Calculated properties

Al-site Ag at the symmetric tilt grain boundary with (101) boundary plane and [010] tilt axis in θ-CuAl2 (Al substitutional site, 3.5 Å off the boundary plane, 1 solute/0.92 nm²) was studied in DFT (r2SCAN) (remark: not checked against measurements; a lower structure of the clean boundary exists), where its segregation energy from substitutional solution in the CuAl2 bulk (negative when the solute is bound) equals -0.05 eV.